DFT results

Q: What does r²SCAN give for MgSeO4 in Cmcm, orthorhombic?
A: The volume is 12.1 Å^3/atom.